Simulation summary

2H-MoSe2 (P63/mmc) with Fe on 4.17% of the Mo sites (6.7×10²⁰ cm⁻³), bulk layered crystal, periodic array of neutral dopants, at the undoped r2SCAN+rVV10 lattice, site symmetry mm2, no spin-orbit coupling by r2SCAN on r2SCAN+rVV10 geometries (remark: not checked against measurements; another form is close in energy, and other methods may prefer it) → projection of the CBM state onto Fe 11 %, spin splitting at the bottom of the conduction band (E_minority − E_majority) -0.059 eV